Task: estimate the r2SCAN+rVV10 result for melt-quenched amorphous 22.2Ga2O3–16.7In2O3–33.3SnO2–27.8ZnO (mol%) (remark: a learned potential made the glass).
Answer: density 6.12 g/cm³

Q: What does r2SCAN+rVV10 give for melt-quenched amorphous As31Si11Se31S27 (remark: a learned potential made the glass; this method failed its lab check; its conductivities tend to be low)?
A: The Allen-Feldman thermal conductivity (600 K) is 0.147 W/(m K).

Task: estimate the a learned potential result for amorphous Al55Si45 oxynitride with 19% N.
Answer: density 2.747 g/cm³, number density 81.782 atoms/nm³ and mean coordination of the cations 4.197

Task: estimate the r2SCAN+rVV10 result for amorphous Al50Y50 oxynitride with 29% N (remark: a learned potential made the glass; this method failed its lab check; its conductivities tend to be low).
Answer: Allen-Feldman thermal conductivity (600 K) 1.05 W/(m K)

Q: What does r2SCAN+rVV10 give for amorphous Hf94Nb6 oxide (remark: a learned potential made the glass)?
A: The electronic dielectric constant is 4.55 and the static dielectric constant is 20.3.

Q: What does HSE06 give for glassy Si21.8Al9La3.4Ta3.4O45.5N16.8 (remark: a learned potential made the glass)?
A: The calculated gap with tail states is 4.036 eV.

Task: estimate the r2SCAN+rVV10 result for melt-quenched amorphous 55.8SnO2–21.2Ga2O3–23ZnO (mol%) (remark: a learned potential made the glass).
Answer: harmonic heat capacity (100 K) 0.178 J/(g K), harmonic heat capacity (150 K) 0.266 J/(g K), harmonic heat capacity (200 K) 0.334 J/(g K), harmonic heat capacity (250 K) 0.385 J/(g K), harmonic heat capacity (300 K) 0.423 J/(g K) and harmonic heat capacity (400 K) 0.471 J/(g K)

Q: What does r2SCAN+rVV10 give for melt-quenched amorphous 43.8ZnO–31.2GeO2–20.8SiO2–4.2In2O3 (mol%) (remark: a learned potential made the glass)?
A: The electronic dielectric constant is 3.21 and the static dielectric constant is 9.29.